Relaxed structures from a DFT study of these cases:
- a Si dangling bond (backed by three O) with added F near the interface of SiO2 on Si0.5Ge0.5(001) strained to Si
- a Si dangling bond (backed by three O) near the interface of SiO2 on Si0.5Ge0.5(001) strained to Si

They can include metastable forms and reference structures, such as a clean host or a free molecule. Learned potentials proposed many of the starting structures, and made any amorphous part.

A periodic cell (FGe44H6O69Si89, charge -1), relaxed in r2SCAN:
209
Lattice="10.8886 0 0 0 10.8886 0 0.5626 0.159 30.5215" pbc="T T T"
O 2.877 8.185 0.154
O 8.415 2.669 0.274
Si 4.443 4.199 0.577
Si 1.705 7.102 0.581
Si 3.952 9.341 0.635
Si 1.325 1.228 0.694
Si 7.304 1.558 0.757
Si 9.47 3.804 0.834
Si 7.51 7.336 0.753
Si 9.15 9.083 0.76
Si 2.836 5.418 1.848
Ge 5.642 8.239 1.937
Ge 5.73 2.824 2.023
Si 8.322 5.498 2.002
Ge 0.155 8.232 1.978
Si 2.82 10.888 2.013
Si 8.296 10.827 2.109
Ge 0.131 2.646 2.164
Ge 4.238 1.409 3.347
Ge 4.221 6.783 3.303
Si 1.566 4.096 3.376
Ge 9.726 6.792 3.434
Si 1.502 9.562 3.438
Ge 9.643 1.275 3.546
Si 7.028 4.165 3.47
Si 6.899 9.562 3.48
Si 2.893 8.188 4.746
Si 2.909 2.781 4.783
Si 8.339 2.772 4.847
Ge 0.196 5.398 4.844
Ge 5.569 5.447 4.828
Si 8.324 8.202 4.795
Ge 0.157 10.822 4.932
Ge 5.547 10.912 4.861
Ge 1.565 1.399 6.22
Ge 6.98 1.405 6.242
Si 4.209 4.1 6.238
Ge 1.583 6.826 6.213
Ge 6.987 6.836 6.222
Si 4.171 9.528 6.217
Si 9.681 4.077 6.253
Si 9.625 9.498 6.276
Si 2.883 5.436 7.645
Si 8.317 5.421 7.617
Ge 0.164 8.181 7.641
Ge 5.592 8.229 7.632
Si 2.854 10.87 7.626
Si 8.302 10.879 7.646
Ge 0.175 2.756 7.665
Ge 5.602 2.787 7.654
Ge 4.195 1.375 9.015
Ge 9.661 6.781 9.033
Si 1.524 9.544 9.047
Ge 9.648 1.364 9.067
Si 1.559 4.097 9.057
Si 6.999 4.111 9.059
Ge 4.217 6.827 9.061
Si 6.96 9.564 9.056
Si 2.901 2.762 10.449
Si 8.312 8.186 10.397
Si 8.319 2.773 10.474
Ge 5.616 5.436 10.473
Ge 11.044 5.399 10.458
Si 2.867 8.226 10.455
Ge 5.563 10.909 10.451
Ge 11.037 10.858 10.48
Si 9.607 9.498 11.821
Ge 1.572 1.377 11.858
Ge 6.925 1.423 11.877
Si 4.232 4.092 11.871
Si 9.673 4.085 11.89
Ge 1.549 6.798 11.85
Ge 7.018 6.834 11.873
Si 4.18 9.591 11.861
Ge 10.966 8.132 13.217
Ge 5.596 8.266 13.206
Si 8.232 10.826 13.176
Ge 11.08 2.747 13.271
Si 2.917 5.43 13.261
Si 8.351 5.436 13.294
Si 2.874 10.909 13.328
Ge 5.573 2.818 13.378
Ge 9.614 1.268 14.511
Ge 4.275 6.871 14.627
Si 1.462 9.464 14.56
Si 1.598 4.096 14.667
Si 6.927 9.563 14.675
Ge 4.18 1.421 14.827
Si 7.03 4.17 14.753
Ge 9.65 6.796 14.775
Si 10.94 10.738 15.872
Si 8.389 2.681 15.976
Si 2.806 8.187 15.969
Ge 11.134 5.399 16.113
Ge 5.821 5.734 16.125
Si 8.272 8.259 16.09
Si 3.025 3.011 16.233
Ge 5.629 10.914 16.176
O 1.086 0.902 16.584
Si 10.095 3.613 17.272
Si 3.98 9.636 17.344
Si 7.325 1.19 17.429
Si 4.238 4.623 17.362
Si 1.834 6.606 17.409
Si 9.447 9.772 17.384
O 2.308 2.66 17.725
Si 0.816 1.998 17.751
Ge 6.942 7.213 17.777
O 3.074 5.657 17.915
O 8.421 10.952 17.92
H 3.062 10.591 18.026
O 5.027 3.993 18.637
H 9.66 4.012 18.622
O 6.824 2.038 18.729
O 1.124 7.239 18.729
O 10.011 8.987 18.711
Si 5.33 8.591 18.879
O 0.355 1.18 19.068
Si 6.342 3.438 19.389
O 7.563 4.515 19.397
O 9.606 6.439 19.457
Si 10.649 7.693 19.469
Si 8.021 6.066 19.653
O 5.942 9.879 19.714
O 4.71 7.573 20.008
Si 10.964 1.219 20.666
O 5.889 3.161 20.893
O 9.373 1.18 21.025
O 11.044 8.144 20.966
O 0.74 2.588 21.169
O 7.737 6.383 21.224
Si 5.653 10.439 21.218
O 4.691 0.842 21.27
O 0.73 10.759 21.299
O 3.31 3.01 21.546
Si 4.526 7.711 21.622
Si 4.77 2.386 21.762
O 7.064 10.889 21.828
O 1.605 4.972 21.904
O 3.01 7.292 21.98
O 4.899 9.244 22.02
Si 10.943 9.428 21.953
Si 8.609 0.266 22.148
Si 1.82 3.359 22.089
O 9.364 9.723 22.179
O 5.498 6.719 22.419
Si 7.004 6.206 22.676
Si 2.339 6.083 22.83
O 6.976 4.658 23.157
O 5.306 2.543 23.277
O 0.765 9.131 23.359
O 8.716 0.989 23.572
O 1.556 2.824 23.581
O 3.501 5.27 23.606
O 7.668 7.131 23.813
O 1.363 6.677 23.95
Si 6.241 3.575 24.125
H 1.877 3.304 24.355
Si 0.643 8 24.523
O 10.011 7.633 24.787
Si 8.096 1.297 25.033
O 7.311 2.708 24.955
O 5.303 4.349 25.182
Si 3.899 5.133 25.163
Si 8.499 7.314 25.209
O 7.054 10.996 25.445
O 2.687 4.257 25.8
O 4.074 6.59 25.825
O 1.344 8.54 25.859
O 9.342 1.43 26.043
O 8.03 8.642 26.027
F 10.384 4.968 26.148
O 8.294 6.024 26.124
O 5.464 8.856 26.191
H 2.816 10.537 26.345
Si 6.859 9.68 26.385
O 0.782 2.628 26.757
Si 4.623 7.657 26.919
Si 2.174 9.376 26.969
Si 2.007 3.606 27.128
Si 10.148 2.224 27.211
Si 9.156 5.165 27.3
O 3.321 8.379 27.579
O 9.298 3.506 27.677
O 3.167 2.698 27.809
O 5.374 4.191 27.906
O 6.907 10.225 27.92
O 5.543 6.846 27.98
O 1.646 4.807 28.132
O 1.166 9.905 28.125
O 5.391 1.499 28.272
O 10.164 6.101 28.285
O 10.353 1.102 28.389
O 7.766 5.289 28.351
Si 4.607 2.897 28.496
Si 6.208 5.454 28.548
Si 6.169 0.281 28.999
Si 0.579 5.59 29.057
Si 11.049 10.719 29.093
O 9.944 9.69 29.707
O 1.43 6.777 29.786
H 7.795 7.261 29.843
O 5.117 10.258 29.84
O 7.268 0.938 29.982
O 4.431 3.198 30.09
H 2.476 2.247 30.191
O 10.992 4.525 30.185
O 5.84 5.417 30.167
O 0.948 0.304 30.43

A periodic cell (FGe44H6O69Si89, charge -1), relaxed in r2SCAN:
209
Lattice="10.8886 0 0 0 10.8886 0 0.5626 0.159 30.5215" pbc="T T T"
O 2.896 8.107 0.139
O 8.4 2.638 0.256
Si 4.431 4.064 0.545
Si 1.724 7.014 0.537
Si 3.958 9.271 0.626
Si 1.304 1.155 0.676
Si 7.317 1.49 0.724
Si 7.508 7.272 0.743
Si 9.151 9.02 0.72
Si 9.474 3.743 0.84
Si 2.843 5.333 1.817
Ge 0.157 8.152 1.928
Ge 5.642 8.175 1.935
Ge 5.733 2.735 2.007
Si 8.318 5.438 2
Si 2.815 10.825 1.989
Si 8.305 10.762 2.082
Ge 0.134 2.579 2.159
Ge 4.226 1.344 3.336
Ge 4.215 6.712 3.284
Si 1.562 4.041 3.362
Ge 9.724 6.744 3.417
Si 1.491 9.494 3.405
Ge 9.635 1.215 3.534
Si 7.013 4.103 3.453
Si 6.9 9.514 3.464
Si 2.886 8.131 4.723
Si 2.905 2.731 4.771
Si 8.331 2.72 4.832
Ge 0.193 5.352 4.829
Ge 5.564 5.392 4.818
Si 8.325 8.158 4.782
Ge 5.545 10.859 4.849
Ge 0.156 10.762 4.911
Ge 1.555 1.351 6.205
Ge 6.969 1.363 6.233
Si 9.672 4.034 6.237
Si 4.199 4.056 6.23
Ge 1.574 6.785 6.202
Ge 6.981 6.794 6.206
Si 4.162 9.479 6.2
Si 9.619 9.457 6.267
Ge 5.597 2.752 7.647
Si 2.876 5.401 7.636
Si 8.312 5.385 7.605
Ge 0.16 8.146 7.635
Ge 5.587 8.19 7.622
Si 2.849 10.831 7.614
Si 8.297 10.845 7.637
Ge 0.169 2.719 7.652
Ge 4.184 1.346 9.006
Si 1.548 4.068 9.049
Ge 9.651 6.753 9.025
Si 1.516 9.516 9.041
Si 6.952 9.535 9.048
Ge 9.637 1.337 9.061
Si 6.99 4.084 9.053
Ge 4.207 6.797 9.054
Si 2.894 2.741 10.442
Si 8.308 8.165 10.393
Ge 5.556 10.888 10.443
Si 8.31 2.751 10.471
Ge 5.61 5.414 10.47
Ge 11.037 5.379 10.453
Si 2.86 8.204 10.452
Ge 11.032 10.839 10.474
Si 9.601 9.484 11.82
Ge 1.564 1.363 11.855
Ge 6.91 1.408 11.877
Si 4.219 4.078 11.869
Si 9.662 4.072 11.884
Ge 1.537 6.784 11.852
Ge 7.005 6.824 11.869
Si 4.169 9.579 11.856
Ge 10.968 8.134 13.227
Ge 5.588 8.264 13.203
Si 8.222 10.814 13.174
Ge 11.075 2.743 13.264
Si 2.91 5.423 13.265
Si 8.343 5.431 13.288
Si 2.869 10.902 13.33
Ge 5.555 2.806 13.382
Ge 9.607 1.265 14.497
Ge 4.26 6.882 14.63
Si 1.467 9.468 14.58
Si 1.585 4.093 14.669
Si 7.012 4.175 14.744
Si 6.91 9.565 14.681
Ge 4.16 1.417 14.844
Ge 9.634 6.801 14.769
Si 8.379 2.687 15.95
Si 10.927 10.746 15.873
Si 2.819 8.204 16.005
Ge 11.128 5.418 16.103
Ge 5.807 5.747 16.122
Si 8.252 8.257 16.092
Ge 5.62 10.921 16.196
Si 2.991 3.006 16.255
O 1.045 0.911 16.622
Si 10.062 3.648 17.249
Si 7.329 1.211 17.424
Si 4.223 4.629 17.353
Si 1.827 6.614 17.419
Si 3.995 9.645 17.409
Si 9.431 9.775 17.371
O 2.26 2.674 17.746
Si 0.758 2.027 17.767
Ge 6.927 7.23 17.798
O 3.065 5.659 17.923
O 8.412 10.96 17.911
H 3.06 10.614 18.048
O 5.051 4.016 18.608
H 9.588 4.059 18.581
O 6.865 2.083 18.722
O 1.11 7.234 18.741
O 10.005 8.993 18.691
Si 5.372 8.639 18.968
O 11.116 1.239 19.08
Si 6.351 3.468 19.388
O 7.556 4.558 19.481
O 9.596 6.473 19.512
Si 10.646 7.721 19.478
Si 8.006 6.117 19.691
O 6.009 9.919 19.805
O 4.789 7.619 20.119
Si 10.835 1.319 20.681
O 5.827 3.163 20.861
O 11.062 8.223 20.954
O 9.263 1.272 21.111
O 0.58 2.73 21.115
O 4.61 0.888 21.202
O 7.694 6.507 21.245
O 3.17 3.074 21.274
Si 5.638 10.535 21.276
O 0.633 10.871 21.311
Si 4.603 2.448 21.629
Si 4.543 7.818 21.721
O 1.561 5.081 21.846
Si 10.872 9.51 21.927
O 6.988 0.154 21.988
Si 1.744 3.456 21.965
O 3.022 7.373 22.026
O 4.845 9.369 22.079
O 9.271 9.738 22.085
Si 8.571 0.312 22.253
O 5.545 6.933 22.614
Si 7.007 6.257 22.706
Si 2.278 6.167 22.814
O 6.823 4.673 22.964
O 4.947 2.709 23.185
O 0.678 9.234 23.345
O 1.578 2.869 23.448
O 3.412 5.326 23.602
O 8.876 0.883 23.716
Si 6.028 3.654 23.929
O 1.253 6.761 23.896
O 7.817 6.894 23.949
H 1.988 3.248 24.234
Si 0.642 8.127 24.524
F 7.07 2.687 24.557
O 10.024 7.806 24.944
O 5.298 4.463 25.114
Si 3.837 5.152 25.149
Si 8.881 0.599 25.331
Si 8.678 7.029 25.332
O 7.719 10.322 25.488
O 2.712 4.172 25.772
O 1.486 8.606 25.791
O 10.372 0.427 25.936
O 3.946 6.588 25.854
O 8.954 5.562 25.96
O 5.554 8.726 26.184
O 8.605 1.875 26.311
H 2.847 10.646 26.421
O 7.949 7.925 26.477
Si 7.055 9.282 26.526
O 0.805 2.526 26.559
Si 4.593 7.627 26.916
Si 10.162 1.937 26.994
Si 2.209 9.449 26.971
Si 2.007 3.442 27.056
Si 9.136 4.99 27.488
O 9.724 3.523 27.639
O 3.368 8.45 27.581
O 3.168 2.542 27.755
O 5.351 4.055 27.854
O 5.458 6.731 27.972
O 6.958 10.032 27.971
O 1.648 4.642 28.084
O 5.411 1.357 28.22
O 7.69 5.219 28.223
O 10.23 6.002 28.22
O 1.184 9.857 28.154
O 10.379 1.108 28.431
Si 4.604 2.741 28.449
Si 6.116 5.341 28.506
Si 6.208 0.164 28.973
Si 0.636 5.463 29.027
Si 11.034 10.685 29.076
O 1.51 6.661 29.711
O 9.925 9.634 29.67
H 7.771 7.17 29.839
O 5.143 10.182 29.843
O 7.285 0.875 29.946
O 4.439 3.061 30.044
O 5.842 5.275 30.126
H 2.434 2.166 30.153
O 11.001 4.5 30.212
O 0.909 0.218 30.46

A periodic cell (FGe44H6O69Si89, net moment 1 μB), relaxed in r2SCAN:
209
Lattice="10.8886 0 0 0 10.8886 0 0.5626 0.159 30.5215" pbc="T T T"
O 2.845 8.14 0.144
O 8.39 2.641 0.27
Si 1.669 7.044 0.528
Si 4.382 4.142 0.608
Si 3.921 9.299 0.609
Si 1.299 1.193 0.682
Si 7.288 1.521 0.752
Si 9.469 3.756 0.834
Si 7.483 7.317 0.754
Si 9.121 9.064 0.753
Si 2.785 5.379 1.867
Ge 5.609 8.205 1.94
Ge 5.706 2.78 2.033
Si 8.305 5.466 1.988
Ge 0.131 8.191 1.953
Si 2.802 10.855 2.002
Si 8.278 10.797 2.129
Ge 0.107 2.587 2.185
Ge 4.214 1.369 3.347
Ge 4.19 6.746 3.295
Si 1.526 4.057 3.384
Ge 9.704 6.764 3.419
Si 1.481 9.521 3.412
Si 7.011 4.134 3.454
Si 6.866 9.531 3.478
Ge 9.618 1.238 3.563
Si 2.885 2.748 4.791
Ge 0.167 5.374 4.849
Ge 5.553 5.421 4.827
Si 2.872 8.157 4.752
Si 8.302 8.171 4.796
Si 8.314 2.747 4.862
Ge 0.146 10.776 4.936
Ge 5.526 10.884 4.871
Ge 1.545 1.362 6.219
Ge 6.957 1.377 6.247
Si 4.193 4.072 6.23
Ge 1.561 6.795 6.211
Ge 6.969 6.806 6.22
Si 4.152 9.499 6.217
Si 9.661 4.054 6.255
Si 9.606 9.466 6.273
Si 2.871 5.412 7.65
Si 8.302 5.398 7.629
Ge 5.575 8.202 7.64
Si 2.841 10.844 7.638
Ge 0.158 2.729 7.67
Ge 5.584 2.765 7.664
Ge 0.15 8.153 7.65
Si 8.289 10.856 7.654
Ge 4.18 1.354 9.019
Ge 9.648 6.759 9.038
Si 1.51 9.519 9.049
Ge 9.633 1.343 9.069
Si 1.547 4.071 9.054
Si 6.984 4.088 9.062
Ge 4.203 6.802 9.063
Si 6.948 9.539 9.056
Si 8.302 8.167 10.407
Si 2.889 2.742 10.459
Si 8.306 2.751 10.484
Ge 5.609 5.417 10.482
Ge 11.039 5.38 10.464
Si 2.857 8.206 10.463
Ge 11.028 10.841 10.486
Ge 5.556 10.891 10.457
Si 9.6 9.483 11.825
Ge 1.565 1.355 11.861
Ge 6.914 1.404 11.885
Si 4.227 4.072 11.873
Si 9.666 4.067 11.889
Ge 1.544 6.78 11.855
Ge 7.01 6.816 11.878
Si 4.173 9.573 11.862
Ge 10.969 8.126 13.222
Ge 5.593 8.253 13.213
Si 8.221 10.806 13.185
Ge 11.075 2.729 13.273
Si 2.923 5.42 13.266
Si 8.349 5.421 13.297
Si 2.874 10.892 13.336
Ge 5.564 2.799 13.389
Ge 9.606 1.253 14.505
Ge 4.281 6.86 14.638
Si 1.473 9.449 14.57
Si 1.603 4.08 14.653
Si 6.92 9.545 14.691
Ge 4.179 1.397 14.84
Si 7.023 4.16 14.752
Ge 9.647 6.793 14.765
Si 10.945 10.735 15.866
Si 8.382 2.67 15.967
Si 2.826 8.182 15.988
Ge 11.146 5.404 16.079
Ge 5.838 5.735 16.138
Si 8.275 8.243 16.098
Si 3.031 3.005 16.229
Ge 5.626 10.894 16.203
O 1.084 0.924 16.55
Si 10.084 3.643 17.231
Si 7.334 1.18 17.435
Si 4.256 4.609 17.361
Si 1.849 6.583 17.394
Si 3.998 9.605 17.401
Si 9.458 9.763 17.378
Si 0.796 2.032 17.704
O 2.298 2.671 17.712
Ge 6.974 7.196 17.813
O 3.086 5.636 17.906
O 8.427 10.936 17.912
H 3.067 10.566 18.056
O 5.06 3.981 18.622
H 9.658 4.044 18.582
O 6.852 2.03 18.735
O 1.122 7.201 18.703
O 10.023 8.966 18.689
Si 5.382 8.58 18.943
O 11.155 1.235 19.002
Si 6.364 3.428 19.399
O 7.588 4.5 19.428
O 9.623 6.446 19.526
Si 10.675 7.69 19.465
Si 8.044 6.046 19.718
O 5.994 9.884 19.751
O 4.833 7.55 20.098
Si 10.921 1.315 20.605
O 5.878 3.144 20.889
O 11.15 8.2 20.916
O 9.349 1.253 21.027
O 0.669 2.714 21.061
O 4.678 0.837 21.245
Si 5.686 10.468 21.248
O 0.748 10.871 21.196
O 7.752 6.33 21.292
O 3.249 3.027 21.358
Si 4.689 2.399 21.692
Si 4.617 7.723 21.71
O 1.617 5.053 21.847
Si 11.016 9.52 21.851
O 7.082 10.954 21.878
Si 1.798 3.429 21.971
O 3.083 7.335 22.023
Si 8.65 0.278 22.141
O 4.972 9.266 22.074
O 9.42 9.744 22.051
O 5.573 6.757 22.567
Si 2.322 6.145 22.818
Si 7.052 6.128 22.763
O 5.072 2.617 23.236
O 6.95 4.561 23.162
O 0.915 9.286 23.229
O 1.554 2.859 23.456
O 8.861 0.885 23.612
O 3.439 5.3 23.624
O 1.281 6.776 23.872
O 7.802 6.929 23.94
Si 6.147 3.492 24.094
H 1.965 3.259 24.23
Si 0.693 8.191 24.4
O 10.009 8.071 24.628
O 7.104 2.412 24.773
Si 8.103 1.185 25.01
O 5.28 4.322 25.178
Si 3.884 5.111 25.16
Si 8.732 7.3 25.234
O 7.22 10.768 25.435
O 1.43 8.669 25.74
O 2.692 4.199 25.782
O 4.029 6.554 25.859
O 9.251 1.533 26.089
O 9.21 6.041 26.072
O 7.984 8.361 26.219
O 5.453 8.806 26.2
Si 6.899 9.529 26.427
F 7.785 4.228 26.458
H 2.826 10.653 26.452
O 0.82 2.544 26.641
Si 4.556 7.653 26.924
Si 2.169 9.44 26.949
Si 2.024 3.523 27.092
Si 10.199 2.219 27.202
Si 8.882 5.071 27.394
O 3.275 8.411 27.566
O 3.174 2.636 27.812
O 9.653 3.61 27.772
O 6.903 10.157 27.935
O 5.336 4.19 27.959
O 1.586 4.714 28.075
O 5.4 6.862 28.061
O 1.1 9.855 28.098
O 5.422 1.479 28.277
O 10.09 5.971 28.33
O 10.374 1.093 28.378
Si 4.606 2.857 28.508
O 7.66 5.514 28.452
Si 6.078 5.492 28.614
Si 6.167 0.232 28.991
Si 11.419 5.485 29.034
Si 11.026 10.69 29.081
O 1.425 6.683 29.74
O 9.899 9.692 29.708
H 7.753 7.277 29.846
O 5.088 10.229 29.829
O 7.263 0.873 29.996
O 4.414 3.133 30.109
H 2.426 2.237 30.187
O 11.063 4.45 30.245
O 5.746 5.41 30.232
O 0.947 0.251 30.419

A periodic cell (FGe44H6O69Si89, charge -1), relaxed in HSE06:
209
Lattice="10.8886 0 0 0 10.8886 0 0.5626 0.159 30.5215" pbc="T T T"
O 2.908 8.163 0.157
O 8.374 2.684 0.303
Si 4.484 4.158 0.621
Si 1.734 7.084 0.576
Si 3.968 9.337 0.622
Si 1.335 1.267 0.66
Si 9.192 9.152 0.726
Si 7.322 1.523 0.8
Si 7.55 7.388 0.78
Si 9.424 3.813 0.874
Si 2.856 5.401 1.85
Ge 0.17 8.235 1.949
Ge 5.655 8.254 1.948
Si 8.302 5.518 2.035
Si 2.805 10.886 1.981
Ge 5.747 2.788 2.07
Ge 0.131 2.652 2.154
Si 8.333 10.826 2.152
Ge 4.235 6.778 3.301
Ge 4.217 1.388 3.353
Si 1.567 4.096 3.374
Ge 9.733 6.811 3.429
Si 1.511 9.556 3.424
Si 7.025 4.167 3.499
Si 6.909 9.566 3.496
Ge 9.664 1.291 3.57
Si 2.897 8.183 4.736
Si 2.898 2.773 4.784
Ge 0.196 5.403 4.837
Ge 5.559 5.442 4.844
Si 8.324 8.201 4.802
Si 8.344 2.777 4.862
Ge 0.17 10.812 4.931
Ge 5.539 10.906 4.866
Ge 1.567 1.389 6.228
Ge 6.974 1.402 6.243
Si 4.194 4.091 6.24
Ge 1.584 6.824 6.207
Ge 6.989 6.828 6.226
Si 4.168 9.516 6.218
Si 9.684 4.081 6.256
Si 9.622 9.497 6.275
Si 2.87 5.426 7.644
Si 8.313 5.41 7.62
Ge 0.157 8.172 7.635
Ge 5.585 8.216 7.633
Si 2.852 10.855 7.628
Si 8.293 10.871 7.643
Ge 0.168 2.747 7.664
Ge 5.591 2.779 7.652
Ge 4.188 1.363 9.015
Ge 9.654 6.774 9.03
Si 1.514 9.531 9.042
Ge 9.634 1.356 9.064
Si 1.549 4.087 9.056
Si 6.99 4.099 9.055
Ge 4.206 6.814 9.059
Si 6.953 9.553 9.053
Si 2.886 2.747 10.442
Si 2.849 8.211 10.449
Si 8.298 8.173 10.392
Ge 5.553 10.893 10.449
Si 8.298 2.755 10.471
Ge 5.603 5.418 10.467
Ge 11.03 5.385 10.455
Ge 11.021 10.842 10.47
Ge 1.556 1.357 11.847
Ge 1.533 6.784 11.85
Si 9.59 9.483 11.814
Ge 6.909 1.403 11.882
Si 4.216 4.072 11.861
Si 9.652 4.069 11.877
Ge 7.001 6.817 11.864
Si 4.159 9.576 11.85
Si 2.903 5.408 13.248
Ge 10.946 8.121 13.214
Ge 5.569 8.244 13.19
Si 8.213 10.797 13.176
Ge 11.052 2.722 13.252
Si 8.328 5.412 13.28
Si 2.853 10.885 13.318
Ge 5.542 2.79 13.374
Ge 9.595 1.244 14.505
Si 1.574 4.068 14.634
Ge 4.253 6.85 14.618
Si 1.447 9.45 14.561
Si 7.002 4.145 14.734
Si 6.895 9.531 14.666
Ge 4.15 1.387 14.827
Ge 9.618 6.779 14.755
Si 10.91 10.709 15.872
Si 8.348 2.651 15.956
Si 2.787 8.163 15.965
Ge 11.11 5.375 16.064
Ge 5.796 5.704 16.11
Si 8.219 8.211 16.081
Si 2.978 2.982 16.213
Ge 5.597 10.871 16.175
O 1.036 0.847 16.639
Si 10.052 3.607 17.221
Si 4.202 4.586 17.33
Si 7.292 1.155 17.416
Si 1.805 6.566 17.374
Si 3.969 9.581 17.368
Si 9.398 9.726 17.352
Si 0.76 2 17.743
O 2.252 2.651 17.699
Ge 6.916 7.151 17.79
O 3.046 5.624 17.88
O 8.391 10.917 17.89
H 3.051 10.54 18.041
O 4.996 3.949 18.593
H 9.609 4.03 18.559
O 6.779 1.99 18.716
O 1.071 7.181 18.684
O 9.963 8.922 18.662
Si 5.31 8.523 18.915
O 11.155 1.265 19.09
Si 6.277 3.377 19.385
O 7.509 4.441 19.423
Si 10.61 7.644 19.432
O 9.569 6.39 19.464
Si 7.994 5.984 19.669
O 5.915 9.805 19.752
O 4.717 7.493 20.045
Si 10.868 1.239 20.681
O 5.753 3.09 20.862
O 11.039 8.13 20.904
O 9.285 1.147 21.053
O 7.735 6.273 21.248
O 0.668 10.765 21.238
O 4.634 0.75 21.283
O 0.594 2.599 21.254
Si 5.613 10.363 21.254
O 3.187 2.881 21.587
Si 4.531 7.621 21.661
Si 4.667 2.299 21.762
Si 10.922 9.416 21.88
O 7.016 10.822 21.874
O 1.55 4.903 22.011
O 3.019 7.186 22.003
O 4.875 9.159 22.055
O 9.34 9.662 22.125
Si 8.566 0.194 22.172
Si 1.732 3.284 22.178
O 5.529 6.658 22.467
Si 7.012 6.069 22.696
Si 2.318 6.022 22.892
O 6.95 4.516 23.148
O 5.213 2.473 23.263
O 0.795 9.14 23.26
O 8.719 0.848 23.621
O 1.623 2.756 23.683
O 3.482 5.234 23.67
O 7.738 6.924 23.855
O 1.336 6.692 23.971
Si 6.19 3.445 24.119
H 0.817 2.842 24.221
Si 0.669 8.072 24.469
O 10.016 7.789 24.757
O 7.194 2.501 24.934
Si 8.022 1.115 25.061
F 10.273 2.929 25.244
O 5.317 4.276 25.189
Si 3.929 5.092 25.206
Si 8.596 7.209 25.201
O 7.022 10.744 25.375
O 4.168 6.564 25.817
O 1.381 8.653 25.771
O 2.76 4.336 25.983
O 8.772 5.82 26.008
O 7.92 8.343 26.139
O 9.085 1.171 26.246
O 5.404 8.832 26.304
Si 6.859 9.531 26.429
H 2.914 10.542 26.442
Si 10.203 2.27 26.84
O 0.972 2.535 26.878
Si 4.56 7.62 26.965
Si 2.165 9.4 26.974
Si 2.162 3.506 27.223
O 9.424 3.598 27.484
Si 9.092 5.167 27.459
O 3.22 8.295 27.58
O 3.367 2.608 27.816
O 6.991 10.127 27.941
O 5.538 4.148 27.951
O 10.369 5.996 28.079
O 5.455 6.818 28.068
O 1.11 9.913 28.081
O 10.382 1.208 28.233
O 5.59 1.467 28.285
O 1.773 4.626 28.33
O 7.768 5.462 28.364
Si 4.778 2.836 28.519
Si 6.183 5.478 28.622
Si 6.275 0.201 29.015
Si 11.019 10.853 28.983
Si 0.666 5.511 29.071
O 9.944 9.825 29.698
O 1.464 6.734 29.785
O 5.155 10.223 29.822
H 7.811 7.299 29.878
O 7.33 0.822 30.063
O 4.561 3.149 30.102
O 10.846 4.61 30.196
O 5.894 5.395 30.232
O 0.978 0.418 30.307
H 2.569 2.349 30.27
